Computed values

Q: What does hybrid DFT (HSE06) give for CsMgAuS2 (Cmme)?
A: The calculated VBM–CBM gap is 3.04 eV.